Crystal; Symmetry; Method; Result
Y2CuTiS5; Cmc21; r2SCAN; mean spins with what they induce (Ti) 0.78 μB
C4H6CoO6; P21/c; r2SCAN+U+rVV10; mean spins with what they induce (Co) 3 μB
sodium manganese gallium oxide Na3MnGa3O8; R-3m; r2SCAN+U; mean spins with what they induce (Mn) 3 μB
cesium osmium tungsten oxide CsOsWO6; Imma; r2SCAN; mean spins with what they induce (Os) 2.6 μB